First-principles data

[HSE06 ΔSCF on r²SCAN+rVV10 geometries] α-cristobalite SiO2(101) with 4.9 Q³ silanols/nm², C atom (in C2H5Al; bonded to 2 H and Al) of the adsorbed product of the step O-AlMe2* + H → O-AlMe(CH2)* + H2 (earlier: AlMe3 monomer binds at O-H and loses Me as CH4), surface coverage 0.61 nm⁻² (remark: not checked against measurements; the product may have lower forms; less sure, as electrons probably drifted into a level that the hole pulls down; about the mean of a spin-split line): C 1s core-level shift (CLS) referenced to C coordinated by 3 H and Al in the free AlMe3 molecule = 0.44 eV